Relaxed structures from a DFT study of a regular As-As bond near the interface of Al2O3 on As-terminated GaAs(001)

They can include metastable forms and reference structures, such as a clean host or a free molecule. Learned potentials proposed many of the starting structures, and made any amorphous part.

A reaction's end (Al56As56FGa48H5O78), relaxed in r2SCAN:
244
Lattice="11.3358 0 0 0 11.3358 0 -0.0883 -0.3394 31.3893" pbc="T T T"
As 9.618 3.494 0.07
As 3.616 3.543 0.298
As 1.109 6.558 0.275
As 7.531 7.341 0.325
As 0.858 0.427 0.384
H 0.044 5.507 0.537
As 10.318 10.049 0.582
As 4.838 10.185 0.748
As 6.55 0.619 0.921
Ga 8.572 5.322 1.412
Ga 11.153 2.564 1.648
Ga 2.696 5.315 1.696
Ga 5.368 2.709 1.768
Ga 0.031 8.108 1.822
Ga 5.884 8.222 1.887
Ga 2.737 11.061 1.898
Ga 8.559 10.984 2.082
As 7.051 4.027 3.006
As 4.216 6.795 3.05
As 9.825 6.733 3.13
As 1.3 3.911 3.16
As 4.101 1.213 3.294
As 9.911 1.212 3.297
As 1.419 9.537 3.266
As 7.124 9.591 3.455
Ga 5.627 5.391 4.497
Ga 8.389 2.635 4.574
Ga 11.256 5.358 4.564
Ga 2.853 8.132 4.621
Ga 11.31 11.035 4.638
Ga 2.688 2.608 4.684
Ga 8.529 8.106 4.721
Ga 5.585 11.095 4.662
As 7.018 1.195 6.019
As 4.19 4.031 5.993
As 9.826 3.998 6.021
As 1.368 6.758 5.999
As 6.995 6.758 6.042
As 4.188 9.632 6.034
As 1.326 1.144 6.077
As 9.899 9.626 6.057
Ga 5.584 2.606 7.415
Ga -0.009 8.212 7.427
Ga 5.614 8.236 7.446
Ga 2.768 11.065 7.445
Ga 8.439 11.079 7.425
Ga 11.224 2.575 7.46
Ga 2.779 5.405 7.459
Ga 8.427 5.383 7.458
As 4.177 1.18 8.823
As 9.859 6.833 8.82
As 1.359 9.649 8.845
As 9.815 1.162 8.88
As 1.331 3.999 8.863
As 6.996 3.99 8.854
As 4.176 6.853 8.871
As 7.016 9.676 8.853
Ga 8.456 8.247 10.24
Ga 11.258 11.053 10.244
Ga 2.758 2.578 10.261
Ga 8.373 2.579 10.293
Ga 5.618 5.441 10.255
Ga 11.255 5.45 10.273
Ga 2.768 8.287 10.291
Ga 5.579 11.117 10.253
As 1.341 1.127 11.64
As 4.192 4.035 11.637
As 6.951 1.173 11.721
As 9.772 4.066 11.65
As 1.328 6.899 11.695
As 7.026 6.87 11.673
As 9.844 9.649 11.675
As 4.162 9.734 11.697
Ga 11.187 2.566 12.922
Ga 2.814 5.494 13.027
Ga 5.54 2.645 13.13
Ga 5.631 8.338 13.052
Ga 8.385 11.034 13.064
Ga 8.395 5.473 13.159
Ga 11.258 8.301 13.166
Ga 2.743 11.124 13.168
As 1.344 3.972 14.206
As 9.801 1.17 14.336
As 4.25 6.924 14.46
As 4.096 1.292 14.581
As 6.962 4.053 14.579
As 9.836 6.882 14.611
As 7.021 9.643 14.565
As 1.302 9.737 14.632
Ga -0.035 5.25 15.686
Ga 8.405 2.493 15.833
Ga 5.709 -0.059 15.856
Ga 2.537 2.752 15.935
Ga 2.8 8.271 15.921
Ga 11.178 -0.045 15.957
Ga 5.445 5.411 16.002
Ga 8.51 8.346 16.14
As 1.876 6.204 16.966
As 10.213 3.595 17.116
H 2.954 11.019 17.145
As 4.073 9.997 17.178
As 9.381 10.316 17.212
As 6.949 1.333 17.444
As 0.749 1.775 17.419
H 5.843 2.425 17.386
As 3.625 4.47 17.393
As 7.158 6.61 17.509
H 1.31 6.447 18.339
F 1.306 9.136 18.424
Al 8.818 5.087 18.607
Al 10.02 9.801 19.423
Al 4.329 10.191 19.58
O 9.814 5.979 19.726
Al 6.453 7.296 19.756
O 10.783 8.283 19.986
O 8.31 4.143 20.091
O 5.13 8.638 20.073
Al 1.207 8.996 20.129
O 5.436 0.214 20.151
O 2.3 7.348 20.235
O 8.375 10.021 20.199
O 2.694 10.394 20.227
O 2.767 1.882 20.29
O 5.521 3.156 20.434
O 0.061 10.625 20.422
Al 7.288 0.005 20.527
O 5.187 6.153 20.467
Al 1.523 0.472 20.58
O 8.298 1.464 20.616
Al 4.486 1.699 20.61
O 0.417 4.529 20.64
O 0.317 1.883 20.742
Al 3.987 7.442 20.714
Al 7.294 2.947 20.801
Al 1.61 5.812 20.824
O 7.786 7.609 20.847
O 2.9 4.575 20.853
Al 9.62 7.321 20.947
Al 1.598 3.178 20.985
Al 9.958 4.644 20.975
Al 4.648 4.604 21.163
Al 10.032 1.544 21.351
Al 7.911 9.098 21.941
O 1.121 8.982 22.014
O 9.73 3.167 22.107
O 9.764 5.943 22.202
O 9.633 8.781 22.234
Al 10.984 9.996 22.347
O 7.237 10.791 22.26
O 1.826 0.539 22.389
O 4.445 1.616 22.379
O 3.804 7.632 22.446
O 10.161 0.276 22.541
O 1.356 6.297 22.53
O 7.049 2.821 22.592
O 1.541 3.384 22.939
O 4.904 4.441 22.882
Al 2.089 7.884 22.948
O 4.205 10.161 23.014
Al 3.469 0.31 23.093
O 6.707 8.392 23.199
Al 4.97 8.7 23.293
Al 8.595 2.967 23.447
Al 5.485 2.554 23.468
Al 1.418 1.751 23.638
Al 1.35 5.005 23.738
Al 7.548 0.134 23.871
Al 9.562 5.842 23.928
O 11.26 10.213 24.172
O 8.684 1.461 24.272
O 6.041 0.881 24.416
O 8.516 4.416 24.395
Al 10.109 0.3 24.521
O 8.772 7.292 24.493
O 2.817 1.087 24.56
O 0.009 1.71 24.629
Al 4.634 4.987 24.619
O 2.805 5.525 24.618
O 2.099 8.417 24.631
O 8.708 10.326 24.63
O 11.13 5.296 24.677
Al 6.768 7.573 24.859
O 4.981 3.252 24.981
O 6.313 5.845 25.05
O 4.956 8.15 24.971
Al 9.156 8.787 25.369
Al 0.816 9.418 25.397
Al 3.511 8.931 25.806
Al 7.526 4.804 25.862
Al 5.623 0.306 26.043
O 4.277 10.52 25.998
Al 2.876 0.468 26.235
O 7.598 8.441 26.289
O 10.766 8.659 26.308
Al -0.003 1.913 26.405
Al 2.766 5.964 26.402
O 1.934 10.262 26.399
O 10.342 0.435 26.529
O 4.186 4.978 26.524
Al 10.849 5.056 26.513
O 9.009 5.55 26.623
Al 4.754 3.32 26.756
O 4.475 1.454 26.878
O 1.719 1.795 26.859
O 7.017 0.004 26.951
O 10.639 3.398 26.981
O 6.58 3.758 26.992
O 1.17 5.542 26.982
O 3.176 7.623 26.975
Al 7.73 8.352 28.015
Al 11.139 8.633 28.124
Al 10.348 0.259 28.3
Al 8.852 5.605 28.398
O 3.783 3.102 28.454
O 7.444 6.686 28.518
Al 1.729 2.305 28.6
O 9.427 8.559 28.64
Al 6.963 0.081 28.668
O 10.572 5.466 28.66
O 1.061 7.567 28.691
O 0.216 10.287 28.69
Al 4.462 1.348 28.778
O 11.209 1.72 28.771
Al 6.836 3.518 28.766
Al 2.973 7.663 28.771
O 8.508 3.969 28.89
Al 1.068 5.689 28.913
O 5.158 -0.29 29.005
O 6.256 1.878 29.022
O 8.818 -0.034 29.14
O 2.68 0.842 29.106
Al 10.553 3.485 29.089
O 2.929 5.853 29.09
O 1.076 3.847 29.171
O 7.122 9.489 29.243
O 4.854 7.75 29.305
O 5.689 4.815 29.424
O 2.949 9.382 29.397
Al 3.926 4.451 29.648
Al 1.76 10.7 29.592
Al 6.119 6.532 29.76
Al 4.763 9.506 29.756
Al 8.81 9.677 29.985
H 6.834 0.449 30.856

A reaction's end (Al56As56FGa48H5O78), relaxed in r2SCAN:
244
Lattice="11.3358 0 0 0 11.3358 0 -0.0883 -0.3394 31.3893" pbc="T T T"
As 9.617 3.53 0.078
As 3.602 3.566 0.309
As 1.106 6.596 0.268
As 7.536 7.386 0.323
As 0.858 0.463 0.37
H 0.044 5.548 0.551
As 10.319 10.091 0.588
As 4.836 10.232 0.744
As 6.55 0.663 0.908
Ga 8.58 5.376 1.415
Ga 11.158 2.619 1.655
Ga 2.701 5.367 1.686
Ga 5.368 2.752 1.763
Ga 0.036 8.159 1.817
Ga 5.887 8.278 1.885
Ga 2.732 11.117 1.892
Ga 8.559 11.041 2.074
As 7.042 4.09 2.994
As 4.211 6.859 3.039
As 9.824 6.798 3.127
As 1.3 3.979 3.157
As 4.094 1.272 3.289
As 9.904 1.273 3.292
As 1.413 9.599 3.262
As 7.122 9.656 3.45
Ga 5.622 5.462 4.487
Ga 8.383 2.709 4.561
Ga 11.255 5.431 4.559
Ga 2.852 8.203 4.612
Ga 11.305 11.105 4.633
Ga 2.686 2.679 4.677
Ga 8.528 8.178 4.716
Ga 5.581 11.165 4.655
As 7.004 1.279 6.006
As 4.177 4.115 5.984
As 9.81 4.083 6.006
As 1.357 6.843 5.99
As 6.981 6.84 6.031
As 4.176 9.714 6.023
As 1.311 1.23 6.067
As 9.888 9.709 6.052
Ga 5.573 2.696 7.404
Ga 11.208 2.671 7.446
Ga 2.766 5.497 7.449
Ga 8.416 5.473 7.446
Ga -0.016 8.303 7.42
Ga 5.603 8.325 7.435
Ga 2.759 11.157 7.43
Ga 8.427 11.173 7.412
As 4.156 1.281 8.809
As 1.304 4.107 8.849
As 6.978 4.09 8.841
As 9.841 6.932 8.807
As 1.344 9.756 8.832
As 6.995 9.781 8.836
As 9.792 1.272 8.864
As 4.154 6.957 8.858
Ga 5.561 -0.111 10.24
Ga 2.73 2.687 10.236
Ga 5.598 5.549 10.235
Ga 8.44 8.358 10.216
Ga 11.244 11.175 10.219
Ga 8.349 2.686 10.287
Ga 11.235 5.562 10.269
Ga 2.757 8.406 10.281
As 1.315 1.249 11.625
As 4.16 4.146 11.605
As 9.743 4.18 11.641
As 6.997 6.997 11.643
As 9.819 9.783 11.638
As 6.919 1.286 11.714
As 1.3 7.039 11.68
As 4.144 9.858 11.696
Ga 11.158 2.683 12.916
Ga 2.794 5.624 12.983
Ga 5.627 8.47 13.045
Ga 8.364 11.149 13.047
Ga 5.483 2.756 13.111
Ga 8.357 5.607 13.126
Ga 11.238 8.476 13.141
Ga 2.721 -0.074 13.159
As 1.315 4.124 14.161
As 9.762 1.285 14.33
As 4.236 7.043 14.425
As 6.891 4.194 14.521
As 9.783 7.069 14.543
As 4.045 1.428 14.601
As 7.013 9.777 14.577
As 1.263 9.92 14.634
Ga 11.253 5.459 15.572
Ga 8.328 2.649 15.751
Ga 2.794 8.418 15.834
Ga 5.69 0.078 15.855
Ga 2.452 2.917 15.933
Ga 11.161 0.183 16.015
Ga 5.412 5.541 15.997
Ga 8.503 8.476 16.16
As 10.119 3.827 16.942
As 1.815 6.385 16.899
As 4.115 10.037 17.183
H 3.026 11.078 17.228
H 5.801 2.584 17.313
As 9.478 10.374 17.304
As 6.912 1.512 17.421
As 0.58 2.123 17.434
As 3.558 4.649 17.378
As 7.164 6.67 17.511
H 1.217 6.661 18.254
Al 8.802 5.096 18.579
F 1.425 0.052 18.697
Al 10.078 9.729 19.497
Al 4.351 10.054 19.595
O 9.832 5.927 19.72
Al 6.472 7.217 19.78
O 10.937 8.176 19.933
O 8.337 4.071 20.047
O 5.176 8.537 20.101
O 5.45 0.102 20.162
O 8.406 9.924 20.22
O 2.806 1.766 20.268
O 2.287 7.246 20.253
O 2.719 9.974 20.293
Al 1.512 0.346 20.398
O 5.538 3.077 20.414
O 5.188 6.075 20.482
Al 1.254 8.856 20.454
Al 7.306 -0.097 20.564
O 8.306 1.369 20.614
Al 4.515 1.612 20.598
O 0.425 4.415 20.604
O 0.083 10.431 20.607
O 0.31 1.76 20.712
Al 3.991 7.377 20.739
Al 7.317 2.869 20.759
O 2.914 4.451 20.827
Al 1.628 5.678 20.82
Al 1.607 3.042 20.933
Al 9.971 4.562 20.945
Al 9.679 7.243 20.944
O 7.829 7.513 20.858
Al 4.657 4.514 21.151
Al 10.04 1.462 21.361
Al 7.939 8.994 21.955
O 9.733 3.092 22.09
O 9.81 5.861 22.19
O 9.679 8.698 22.201
O 1.101 8.796 22.229
O 1.851 0.416 22.303
O 7.268 10.691 22.283
O 4.463 1.537 22.367
Al 11.005 9.939 22.428
O 1.383 6.144 22.526
O 3.815 7.536 22.48
O 10.158 0.216 22.581
O 7.06 2.751 22.563
O 1.546 3.259 22.907
O 4.907 4.363 22.871
O 4.259 10.093 22.995
Al 3.474 0.22 23.052
Al 2.123 7.68 23.08
O 6.726 8.298 23.202
Al 4.989 8.626 23.301
Al 8.597 2.899 23.431
Al 5.499 2.481 23.454
Al 1.399 1.61 23.567
Al 1.36 4.857 23.734
Al 7.564 0.064 23.884
Al 9.589 5.769 23.917
O -0.058 10.173 24.228
O 8.681 1.406 24.289
O 6.054 0.819 24.405
O 8.527 4.352 24.375
O 2.792 0.974 24.522
O 8.816 7.231 24.484
Al 10.107 0.251 24.559
O 0.02 1.648 24.613
Al 4.648 4.917 24.604
O 2.807 5.469 24.6
O 8.726 10.257 24.645
O 11.149 5.204 24.673
O 2.12 8.312 24.72
Al 6.785 7.503 24.866
O 5.004 3.185 24.971
O 6.328 5.778 25.035
O 4.978 8.09 24.984
Al 9.178 8.717 25.383
Al 0.839 9.353 25.437
Al 7.542 4.736 25.845
Al 3.543 8.87 25.841
Al 5.629 0.257 26.032
O 4.29 10.466 25.988
Al 2.882 0.413 26.216
O 7.62 8.367 26.293
O 10.777 8.6 26.332
Al 0.017 1.871 26.38
Al 2.784 5.922 26.394
O 1.953 10.206 26.432
O 10.349 0.405 26.538
O 4.196 4.922 26.499
Al 10.866 5.006 26.514
O 9.016 5.492 26.606
Al 4.77 3.269 26.748
O 7.027 -0.048 26.935
O 4.474 1.403 26.86
O 1.728 1.74 26.858
O 10.661 3.347 26.976
O 6.591 3.711 26.987
O 1.188 5.503 26.973
O 3.225 7.563 27.006
Al 7.744 8.31 28.023
Al 11.146 8.594 28.148
Al 10.352 0.225 28.31
O 3.83 3.067 28.446
Al 8.859 5.558 28.38
O 7.46 6.643 28.525
Al 1.708 2.251 28.605
O 10.583 5.43 28.632
Al 6.97 0.038 28.653
O 1.078 7.527 28.687
O 9.433 8.525 28.659
O 0.224 10.253 28.701
Al 4.469 1.309 28.762
O 11.21 1.683 28.796
Al 6.847 3.476 28.761
Al 2.988 7.62 28.792
O 8.524 3.92 28.874
Al 1.082 5.649 28.9
O 6.269 1.833 29.005
O 5.161 11.006 28.983
O 8.817 -0.072 29.137
O 2.69 0.815 29.116
Al 10.557 3.451 29.093
O 2.94 5.808 29.094
O 1.083 3.81 29.164
O 7.121 9.454 29.235
O 4.861 7.715 29.332
O 5.715 4.782 29.434
O 2.956 9.345 29.411
Al 3.947 4.414 29.643
Al 1.771 10.669 29.601
Al 6.135 6.502 29.773
Al 4.771 9.478 29.762
Al 8.802 9.642 30.001
H 6.822 0.493 30.842

A reaction's end (Al56As56FGa48H5O78), relaxed in r2SCAN:
244
Lattice="11.3358 0 0 0 11.3358 0 -0.0883 -0.3394 31.3893" pbc="T T T"
As 9.622 3.462 0.051
As 3.626 3.528 0.274
As 1.118 6.532 0.276
As 7.524 7.295 0.319
As 0.864 0.399 0.379
H 0.051 5.476 0.512
As 10.316 10.021 0.556
As 4.845 10.15 0.736
As 6.554 0.587 0.92
Ga 8.567 5.273 1.402
Ga 11.157 2.517 1.628
Ga 2.697 5.272 1.698
Ga 5.369 2.676 1.757
Ga 0.027 8.066 1.816
Ga 5.884 8.175 1.879
Ga 2.746 11.017 1.889
Ga 8.565 10.94 2.079
As 7.062 3.969 3.01
As 4.224 6.74 3.055
As 9.828 6.678 3.126
As 1.307 3.851 3.159
As 4.114 1.164 3.288
As 9.927 1.16 3.296
As 1.428 9.485 3.256
As 7.133 9.536 3.45
Ga 5.637 5.328 4.5
Ga 8.402 2.569 4.579
Ga 11.26 5.294 4.562
Ga 2.856 8.072 4.621
Ga -0.012 10.973 4.637
Ga 2.7 2.544 4.686
Ga 8.535 8.043 4.719
Ga 5.596 11.035 4.663
As 7.044 1.114 6.028
As 9.842 3.925 6.032
As 4.212 3.954 6.002
As 1.382 6.683 6.004
As 7.012 6.684 6.048
As 4.202 9.561 6.038
As 1.358 1.059 6.083
As 9.92 9.55 6.059
Ga 5.612 2.52 7.423
Ga 0.003 8.128 7.437
Ga 5.625 8.154 7.449
Ga 8.466 10.991 7.439
Ga 11.253 2.485 7.452
Ga 2.795 5.322 7.463
Ga 8.438 5.304 7.473
Ga 2.793 10.978 7.474
As 4.223 1.089 8.847
As 9.881 6.74 8.841
As 9.864 1.068 8.887
As 1.361 3.892 8.864
As 7.022 3.891 8.877
As 4.2 6.758 8.88
As 1.381 9.543 8.872
As 7.041 9.574 8.862
Ga 2.803 2.487 10.275
Ga 8.437 2.485 10.299
Ga 5.622 5.329 10.273
Ga 11.271 5.32 10.27
Ga 8.464 8.139 10.265
Ga 2.782 8.159 10.317
Ga 5.634 11.018 10.278
Ga 11.295 10.956 10.274
As 1.411 1.025 11.661
As 7.049 1.071 11.732
As 4.206 3.939 11.693
As 9.817 3.953 11.7
As 1.357 6.708 11.707
As 7.067 6.704 11.697
As 4.197 9.618 11.693
As 9.853 9.552 11.692
Ga 11.288 2.478 12.947
Ga 5.634 8.164 13.01
Ga 5.657 2.564 13.101
Ga 11.234 8.097 13.091
Ga 8.465 10.961 13.147
Ga 2.777 5.315 13.153
Ga 2.827 11.024 13.194
Ga 8.409 5.314 13.25
As 9.937 1.118 14.416
As 1.345 3.774 14.425
As 4.251 6.825 14.488
As 1.307 9.513 14.479
As 6.975 9.517 14.507
As 4.281 1.208 14.551
As 6.991 3.872 14.701
As 9.869 6.752 14.653
Ga 0.059 11.107 15.845
Ga 11.198 5.053 15.877
Ga 2.809 8.226 15.913
Ga 5.72 11.094 15.918
Ga 8.562 2.384 16.012
Ga 2.773 2.523 16.034
Ga 5.422 5.317 16.036
Ga 8.38 8.193 16.037
As 1.853 6.135 16.966
As 9.445 10.181 17.124
As 3.705 10.217 17.157
As 7.574 0.515 17.421
As 1.804 0.618 17.384
As 10.112 3.579 17.455
As 3.594 4.418 17.462
As 7.029 6.667 17.514
H 6.867 3.384 17.843
H 6.178 3.208 18.077
H 1.345 6.392 18.368
F 4.536 1.799 18.521
Al 8.711 5.194 18.592
Al 9.996 9.899 19.458
Al 4.28 10.269 19.521
O 9.759 6.108 19.677
Al 6.384 7.388 19.74
O 10.875 8.373 19.877
O 5.055 8.705 20
O 5.415 0.174 20.19
Al 4.453 1.828 20.25
O 8.226 4.32 20.155
O 2.214 7.49 20.218
O 8.396 10.133 20.175
O 2.58 10.328 20.162
O 2.657 2.002 20.312
Al 1.463 0.598 20.444
O 5.508 3.315 20.445
Al 1.19 9.092 20.367
O 0.054 10.672 20.4
Al 7.236 0.088 20.454
O 5.125 6.253 20.46
O 8.21 1.589 20.599
O 0.209 1.967 20.631
O 0.349 4.631 20.626
Al 3.925 7.538 20.695
Al 7.235 3.088 20.842
O 2.837 4.696 20.82
Al 1.544 5.907 20.792
O 7.753 7.734 20.791
Al 9.89 4.752 20.937
Al 9.603 7.422 20.889
Al 1.518 3.263 20.957
Al 4.586 4.693 21.147
Al 9.951 1.663 21.32
Al 7.886 9.189 21.918
O 9.68 3.272 22.1
O 9.634 8.878 22.142
O 1.055 9.049 22.141
O 4.425 1.709 22.209
O 9.738 6.064 22.163
O 7.243 10.867 22.218
O 1.753 0.592 22.298
O 3.753 7.719 22.43
Al 10.941 10.123 22.399
O 10.124 0.387 22.512
O 1.316 6.372 22.509
O 7.006 2.931 22.62
Al 3.45 0.427 22.937
O 1.474 3.442 22.897
O 4.832 4.546 22.864
Al 2.064 7.919 23.009
O 4.135 10.242 22.964
O 6.672 8.476 23.171
Al 4.931 8.804 23.264
Al 5.397 2.622 23.378
Al 8.554 3.062 23.45
Al 1.37 1.79 23.575
Al 1.311 5.058 23.698
Al 7.515 0.22 23.822
Al 9.537 5.939 23.887
O 11.209 10.318 24.193
O 8.644 1.547 24.268
O 5.994 0.928 24.363
O 8.5 4.52 24.386
Al 10.058 0.401 24.545
O 2.797 1.145 24.463
O 8.755 7.39 24.463
O -0.013 1.781 24.614
Al 4.595 5.049 24.593
O 11.099 5.37 24.639
O 2.753 5.603 24.593
O 8.669 10.404 24.604
O 2.052 8.473 24.67
Al 6.722 7.652 24.833
O 4.937 3.305 24.928
O 4.917 8.228 24.936
O 6.281 5.924 25.041
Al 9.115 8.872 25.366
Al 0.779 9.508 25.404
Al 7.504 4.892 25.85
Al 3.482 8.996 25.803
Al 5.605 0.36 25.993
O 4.252 10.581 25.965
Al 2.866 0.543 26.15
O 7.561 8.499 26.278
O 10.732 8.736 26.302
Al -0.006 1.98 26.392
Al 2.725 6.024 26.379
O 1.909 10.353 26.384
O 10.314 0.509 26.508
O 4.14 5.024 26.49
Al 10.82 5.111 26.46
O 9.001 5.621 26.627
Al 4.728 3.369 26.704
O 4.46 1.509 26.836
O 1.722 1.867 26.808
O 6.989 0.055 26.921
O 10.624 3.463 26.958
O 6.553 3.82 26.955
O 1.123 5.613 26.966
O 3.16 7.676 26.966
Al 7.705 8.382 28.004
Al 11.115 8.675 28.116
Al 10.335 0.314 28.275
O 3.745 3.138 28.423
Al 8.84 5.641 28.407
O 7.421 6.718 28.506
Al 6.942 0.128 28.638
Al 1.751 2.362 28.555
O 9.404 8.591 28.625
Al 4.443 1.382 28.739
O 11.214 1.769 28.723
Al 6.81 3.558 28.728
O 10.549 5.495 28.715
O 1.039 7.613 28.692
O 0.194 10.333 28.668
Al 2.959 7.701 28.761
O 8.479 4.003 28.878
Al 1.043 5.732 28.905
O 5.143 -0.252 28.989
O 6.233 1.918 28.989
O 8.804 0.01 29.109
O 2.664 0.882 29.074
Al 10.557 3.53 29.076
O 1.078 3.889 29.147
O 2.909 5.891 29.073
O 7.108 9.527 29.23
O 4.843 7.78 29.291
O 5.656 4.844 29.392
O 2.942 9.422 29.376
Al 3.898 4.478 29.627
Al 1.751 10.74 29.554
Al 6.098 6.552 29.746
Al 4.758 9.538 29.735
Al 8.801 9.727 29.956
H 6.841 0.416 30.853

A reaction's end (Al56As56FGa48H5O78), relaxed in r2SCAN:
244
Lattice="11.3358 0 0 0 11.3358 0 -0.0883 -0.3394 31.3893" pbc="T T T"
As 9.621 3.477 0.048
As 3.618 3.524 0.281
As 1.107 6.536 0.265
As 7.535 7.321 0.319
As 0.865 0.414 0.376
H 0.042 5.484 0.523
As 10.324 10.035 0.567
As 4.845 10.169 0.737
As 6.555 0.602 0.915
Ga 8.575 5.298 1.396
Ga 11.158 2.54 1.622
Ga 2.697 5.291 1.683
Ga 5.37 2.69 1.754
Ga 0.033 8.086 1.808
Ga 5.887 8.2 1.874
Ga 2.744 11.041 1.884
Ga 8.565 10.961 2.072
As 7.057 4.001 2.991
As 4.221 6.767 3.032
As 1.304 3.881 3.143
As 9.829 6.706 3.115
As 1.426 9.512 3.247
As 4.107 1.19 3.281
As 9.919 1.19 3.28
As 7.131 9.565 3.442
Ga 11.261 5.327 4.545
Ga 5.633 5.362 4.479
Ga 8.395 2.606 4.556
Ga 2.858 8.101 4.599
Ga 11.317 11.008 4.618
Ga 5.591 11.067 4.646
Ga 2.692 2.58 4.669
Ga 8.535 8.075 4.705
As 7.029 1.161 6
As 4.2 3.997 5.976
As 9.834 3.964 6.002
As 1.378 6.723 5.978
As 7.003 6.723 6.024
As 4.196 9.596 6.012
As 9.912 9.593 6.037
As 1.336 1.108 6.06
Ga 11.232 2.536 7.439
Ga 5.595 2.569 7.395
Ga 8.434 5.344 7.437
Ga 2.788 5.369 7.438
Ga 0.002 8.174 7.405
Ga 5.621 8.198 7.426
Ga 2.779 11.023 7.423
Ga 8.449 11.041 7.403
As 4.193 1.132 8.797
As 7.01 3.946 8.835
As 1.343 3.956 8.838
As 9.873 6.789 8.794
As 1.374 9.604 8.826
As 7.028 9.635 8.828
As 9.826 1.12 8.86
As 4.188 6.81 8.851
Ga 2.772 2.525 10.226
Ga 5.627 5.393 10.234
Ga 11.264 5.401 10.246
Ga 8.467 8.2 10.209
Ga 11.27 11.007 10.219
Ga 5.597 11.072 10.232
Ga 8.385 2.532 10.276
Ga 2.783 8.24 10.274
As 1.357 1.08 11.609
As 4.209 3.966 11.606
As 9.789 4.015 11.631
As 7.047 6.817 11.643
As 9.854 9.598 11.643
As 6.968 1.124 11.707
As 1.339 6.841 11.668
As 4.187 9.684 11.675
Ga 11.209 2.514 12.9
Ga 2.815 5.41 12.982
Ga 5.663 8.284 13.025
Ga 8.405 10.978 13.043
Ga 5.554 2.59 13.121
Ga 8.407 5.417 13.136
Ga 11.261 8.242 13.129
Ga 2.764 11.078 13.132
As 1.358 3.907 14.204
As 9.826 1.115 14.313
As 4.285 6.815 14.383
As 7.05 9.588 14.547
As 4.105 1.233 14.567
As 6.987 3.995 14.566
As 9.849 6.823 14.588
As 1.321 9.674 14.57
Ga -0.045 5.177 15.674
Ga 5.702 -0.141 15.837
Ga 8.417 2.415 15.819
Ga 2.834 8.155 15.782
Ga 11.229 -0.081 15.918
Ga 2.564 2.695 15.941
Ga 5.467 5.355 15.988
Ga 8.525 8.279 16.124
As 1.885 6.143 16.923
H 2.95 10.822 16.978
As 10.204 3.543 17.122
As 4.069 9.806 17.088
As 9.496 10.209 17.204
H 5.879 2.366 17.307
As 6.957 1.262 17.408
As 0.769 1.72 17.423
As 3.646 4.426 17.387
As 7.143 6.599 17.5
H 1.357 6.457 18.304
Al 8.798 5.08 18.597
F 4.03 0.838 18.815
Al 10.041 9.823 19.459
Al 4.336 10.37 19.452
O 9.785 6.006 19.704
Al 6.423 7.361 19.742
O 10.917 8.296 19.951
O 5.101 8.698 20.01
O 8.295 4.14 20.085
O 2.582 10.337 20.09
O 2.252 7.454 20.221
O 8.436 10.043 20.231
O 5.57 0.107 20.348
Al 4.439 1.651 20.405
O 2.662 1.983 20.423
O 5.481 3.165 20.37
O 5.153 6.2 20.439
Al 1.231 9.06 20.378
O 0.078 10.624 20.447
Al 7.32 -0.019 20.639
Al 1.474 0.56 20.565
O 8.281 1.475 20.648
O 0.234 1.928 20.747
O 0.371 4.589 20.655
Al 3.972 7.52 20.68
Al 7.241 2.945 20.773
O 2.852 4.663 20.827
Al 1.568 5.882 20.81
O 7.796 7.643 20.816
Al 9.645 7.343 20.915
Al 1.537 3.242 21.023
Al 9.913 4.663 20.979
Al 4.606 4.621 21.103
Al 9.98 1.584 21.395
Al 7.935 9.072 21.977
O 9.697 3.209 22.139
O 9.738 5.979 22.188
O 9.679 8.777 22.206
O 1.123 9.022 22.158
O 4.432 1.611 22.279
O 7.33 10.75 22.347
O 1.783 0.521 22.384
O 3.791 7.654 22.428
Al 10.973 10.041 22.437
O 1.327 6.34 22.527
O 10.155 0.306 22.575
O 7.013 2.848 22.571
O 4.857 4.452 22.832
O 1.502 3.412 22.949
Al 3.465 0.345 23.045
Al 2.109 7.876 23.025
O 4.137 10.159 23.043
O 6.694 8.37 23.187
Al 4.962 8.725 23.278
Al 5.424 2.571 23.387
Al 8.54 2.994 23.452
Al 1.4 1.758 23.628
Al 1.322 5.034 23.729
Al 7.548 0.144 23.931
Al 9.541 5.869 23.917
O 11.241 10.243 24.231
O 8.665 1.494 24.295
O 6.013 0.874 24.398
O 8.489 4.45 24.388
O 2.819 1.113 24.531
O 8.767 7.326 24.49
Al 10.096 0.338 24.577
O 0.008 1.732 24.646
Al 4.614 4.994 24.577
O 2.787 5.574 24.589
O 11.108 5.329 24.672
O 2.088 8.417 24.694
O 8.716 10.347 24.69
O 4.971 3.261 24.933
Al 6.748 7.586 24.858
O 6.288 5.86 25.036
O 4.949 8.176 24.961
Al 9.147 8.797 25.405
Al 0.808 9.437 25.44
Al 3.518 8.946 25.817
Al 7.505 4.827 25.855
Al 5.607 0.322 26.029
O 4.264 10.537 26.01
Al 2.869 0.495 26.211
O 7.578 8.442 26.299
O 10.759 8.662 26.335
Al 0.003 1.941 26.422
Al 2.757 5.989 26.383
O 1.918 10.305 26.422
O 10.333 0.469 26.54
O 4.158 4.976 26.487
Al 10.836 5.085 26.507
O 8.991 5.57 26.62
Al 4.742 3.328 26.715
O 1.73 1.83 26.846
O 7.006 0.022 26.935
O 4.47 1.475 26.862
O 10.634 3.426 26.985
O 6.56 3.772 26.974
O 1.161 5.571 26.97
O 3.191 7.634 26.984
Al 7.712 8.354 28.025
Al 11.126 8.636 28.148
Al 10.347 0.276 28.306
O 3.761 3.111 28.441
Al 8.842 5.613 28.396
O 7.43 6.687 28.518
Al 1.758 2.333 28.588
O 9.41 8.563 28.648
Al 6.956 0.099 28.654
Al 6.823 3.529 28.747
O 10.565 5.485 28.654
O 1.062 7.58 28.701
O 0.205 10.295 28.695
Al 4.457 1.359 28.764
O 11.222 1.735 28.752
Al 2.977 7.671 28.775
O 8.494 3.978 28.88
Al 1.065 5.703 28.908
O 5.154 -0.277 28.993
O 6.248 1.89 29.009
O 8.81 -0.023 29.132
O 2.679 0.852 29.094
Al 10.56 3.497 29.071
O 2.928 5.861 29.089
O 1.077 3.865 29.16
O 7.108 9.501 29.243
O 4.855 7.755 29.306
O 5.676 4.818 29.413
O 2.955 9.392 29.39
Al 3.916 4.453 29.639
Al 1.764 10.709 29.572
Al 4.772 9.514 29.744
Al 6.111 6.529 29.762
Al 8.799 9.693 29.982
H 6.84 0.433 30.85
